First-principles data

* PdSeS [Pca2₁, No. 29]: r²SCAN volume 21.7 Å³/atom
* TaMoSe₃Cl [P3m1, No. 156]: r²SCAN+D4 volume 20.9 Å³/atom
* rubidium tantalum tungsten oxide (RbTaWO₆) [Imma, No. 74]: r²SCAN+rVV10 volume 15.3 Å³/atom
* LaBiSb [Cmcm]: r²SCAN volume 31.3 Å³/atom